- zirconium tantalum titanium silicide Zr3Ta2Ti3Si8 (Pm, No. 6), neutral Ti vacancy (V_Ti) (site 1 of 3), 32-atom supercell: r2SCAN meta-GGA DOS near E_F (about ±0.4 eV) 0.398 states/eV per atom
- YB4 (P4/mbm), N substituting for B (site 1 of 3), 1 in 32: r2SCAN+rVV10 DOS near E_F (about ±0.4 eV) 0.125 states/eV per atom
- MoTa3S7Se (R3m, No. 160), neutral interstitial Mo (Mo_i), 36-atom supercell: rVV10 (remark: doubtful: the cells may differ in a second way, such as a distortion that only some of them made, so their differences needn't come from the stated change) DOS near E_F (about ±0.4 eV) 0.595 states/eV per atom
- Sc6Sb2P (P-62m, No. 189): WC DOS near E_F (about ±0.4 eV) 1.220 states/eV per atom
- intermetallic CrMnFeGa (F-43m, No. 216), neutral interstitial H atom (H_i), 32-atom supercell: r2SCAN meta-GGA DOS near E_F (about ±0.4 eV) 0.703 states/eV per atom
- HfTi5N6 (P4/mmm), O substituting for N (site 3 of 4), 1 in 24: DFT (PBEsol) DOS near E_F (about ±0.4 eV) 0.406 states/eV per atom
- intermetallic Zr4Ag3Pd5Sn4 (P-43m, No. 215): HSE06 hybrid DFT DOS near E_F (about ±0.4 eV) 0.261 states/eV per atom
- La6AsP2Te3 (P-1, No. 2): r2SCAN+SOC DOS near E_F (about ±0.4 eV) 0.409 states/eV per atom
- intermetallic Ti2PdCu2Zn2 (R-3m, No. 166), neutral Pd-on-Zn antisite defect (Pd_Zn), 28-atom supercell: HISS DOS near E_F (about ±0.4 eV) 0.344 states/eV per atom, spin polarization near the Fermi level -8.76 %, total magnetic moment per cell 5.38 Bohr magnetons, maximum local spin moment 1.059 Bohr magnetons
- niobium vanadium oxide NbV3O8 (Cm, No. 8), Fe dopant on a vanadium site (Fe_V) (site 2 of 3), 11.1% Fe substitution: DFT (PBEsol) DOS near E_F (about ±0.4 eV) 0.462 states/eV per atom, spin polarization near the Fermi level 52.09 %, total magnetic moment per cell 13.17 Bohr magnetons, maximum local spin moment 3.283 Bohr magnetons
- YAgAl2 (C2/m), neutral Y vacancy (16-fold site), 36-atom cell: r2SCAN meta-GGA DOS near E_F (about ±0.4 eV) 0.456 states/eV per atom
- intermetallic Ca3PtGa3Sn2 (P31m, No. 157), neutral Sn vacancy (V_Sn), 27-atom supercell: r2SCAN+SOC DOS near E_F (about ±0.4 eV) 0.330 states/eV per atom
- MoW2Ge3Si3 (Fmm2, No. 42), Zn dopant on a Si site (Zn_Si) (next to 1 Ge, 4 Mo, 4 Si and 1 W), 1 of 12 replaced: r2SCAN meta-GGA DOS near E_F (about ±0.4 eV) 0.228 states/eV per atom
- Ti2RhPtCu2Al2 (P-4m2), neutral Cu vacancy (site 1 of 2), 32-atom cell: vdW-DF-cx DOS near E_F (about ±0.4 eV) 0.597 states/eV per atom
- Mo3NbS3Se5 (Cm, No. 8), Bi dopant on a Se site (Bi_Se) (site 3 of 5), 1 of 10 replaced: HSE06+D3(BJ) DOS near E_F (about ±0.4 eV) 0.292 states/eV per atom
- TlWOBr4 (P-1, No. 2), N dopant on an O site (N_O), 1 of 4 replaced: optB88-vdW DOS near E_F (about ±0.4 eV) 0.529 states/eV per atom
- intermetallic Hf5Fe2Au (I4/mcm, No. 140), neutral Fe vacancy (V_Fe), 32-atom supercell: r2SCAN+rVV10 DOS near E_F (about ±0.4 eV) 0.842 states/eV per atom
- intermetallic Sr3Au2In7 (C2/m, No. 12), Sn dopant on an In site (Sn_In) (7-fold site), 1 of 21 replaced: BEEF-vdW DOS near E_F (about ±0.4 eV) 0.420 states/eV per atom
- D022 Pd3V, Mo dopant on a vanadium site (Mo_V), 20% Mo substitution: DFT-LDA DOS near E_F (about ±0.4 eV) 0.943 states/eV per atom, spin polarization near the Fermi level 12.39 %, total magnetic moment per cell 1.546 Bohr magnetons, maximum local spin moment 0.374 Bohr magnetons
- PtPdCuSn (I-4m2): HSE06 hybrid DFT DOS near E_F (about ±0.4 eV) 0.298 states/eV per atom
- intermetallic MoFeGa (P-62m, No. 189), vanadium dopant on a Mo site, 1 of 9 replaced: HSE12 (remark: doubtful: this method may have relaxed the cell to another structure than the given one) DOS near E_F (about ±0.4 eV) 0.260 states/eV per atom
- lanthanum rhodium aluminum germanide La2Rh4AlGe3 (P-4m2, No. 115), neutral Ge vacancy (V_Ge) (4-fold site), 30-atom supercell: HSE06 hybrid DFT DOS near E_F (about ±0.4 eV) 0.369 states/eV per atom
- NbMo5PtAg (Pmm2), neutral Mo-on-Nb antisite, 32-atom cell: r2SCAN+rVV10+SOC DOS near E_F (about ±0.4 eV) 0.930 states/eV per atom
- niobium tungsten rhenium selenide Nb2WReSe8 (Pmm2, No. 25), neutral Se vacancy (V_Se) (site 3 of 4), 24-atom supercell: DFT-LDA DOS near E_F (about ±0.4 eV) 0.536 states/eV per atom, total magnetic moment per cell 0.005 Bohr magnetons, maximum local spin moment 0.001 Bohr magnetons
- Nb10Si7 (P-31m), neutral Nb vacancy (site 2 of 3), 34-atom cell: HSE06 hybrid DFT (remark: doubtful: the average over energy may be far from the value at the Fermi level itself, and can even change the other way) DOS near E_F (about ±0.4 eV) 0.380 states/eV per atom
- intermetallic TiRu2Pt2Al3 (P4mm, No. 99), Au dopant on a Ru site (Au_Ru) (next to 4 Al, 1 Pt, 5 Ru and 4 Ti), 1 of 8 replaced: r2SCAN meta-GGA DOS near E_F (about ±0.4 eV) 0.372 states/eV per atom
- Zr2Al3 (Fdd2), Sn substituting for Al (10-fold site), 1 in 18: r2SCAN meta-GGA DOS near E_F (about ±0.4 eV) 0.482 states/eV per atom
- W3NbSe7Te (P3m1, No. 156), neutral W vacancy (V_W) (site 2 of 3), 48-atom supercell: optB88-vdW DOS near E_F (about ±0.4 eV) 0.326 states/eV per atom
- intermetallic Nb3Au2 (I4/mmm, No. 139), W dopant on a Nb site (W_Nb) (next to 2 Au and 12 Nb), 16.7% W substitution: r2SCAN meta-GGA DOS near E_F (about ±0.4 eV) 0.565 states/eV per atom
- Sc2Se (P-3m1): vdW-DF3-opt2 DOS near E_F (about ±0.4 eV) 1.166 states/eV per atom
- IrLaSiN (P4/nmm, No. 129): vdW-DF DOS near E_F (about ±0.4 eV) 0.328 states/eV per atom
- C54 TiSi2, Ir dopant on a Si site (Ir_Si), 1 of 24 replaced: r2SCAN meta-GGA DOS near E_F (about ±0.4 eV) 0.402 states/eV per atom